{"formula": "VHf₂NbC₄", "sg": "No. 2", "case": "Cl substitutional on C (next to 3 Hf, 1 Nb and 2 V), 1 of 16 replaced", "xc": "DFT-PBEsol", "substitution energy [eV]": 0.20}
{"formula": "Zr₅FeSb₃", "sg": "No. 193", "case": "Co substitutional on Fe, 1 of 4 replaced", "xc": "SevenNet-l3i5 (machine-learned potential)", "substitution energy [eV]": -0.31}
{"formula": "6R-tantalum disulfide", "case": "In substitutional on Ta (site 1 of 2), 1 of 8 replaced", "xc": "r2SCAN+rVV10", "substitution energy [eV]": 2.67}
{"formula": "Pt2AuCu5", "sg": "I4/mmm", "case": "Co substituting for Cu (next to 8 Cu and 4 Pt), 1 in 20", "xc": "SevenNet-l3i5 (machine-learned potential)", "substitution energy [eV]": 0.68}
{"formula": "ZrPd₆In", "sg": "No. 123", "case": "Hf substitutional on Zr, 1 of 4 replaced", "xc": "DFT-PBEsol", "substitution energy [eV]": -0.20}
{"formula": "Zr2InN", "sg": "P63/mmc", "case": "Al substituting for In, 1 in 8", "xc": "r2SCAN+SOC", "substitution energy [eV]": 0.17}
{"formula": "Mg2YPt9", "sg": "P4/mmm", "case": "Cd substituting for Mg, 1 in 4", "xc": "hybrid DFT (HSE06)", "remark": "doubtful: it includes the strain energy of another functional's geometry", "substitution energy [eV]": 1.62}
{"formula": "hcp Ni", "sg": "P63/mmc", "case": "Sn substituting for Ni, 1 in 36", "xc": "SevenNet-0 (machine-learned potential)", "substitution energy [eV]": -0.29}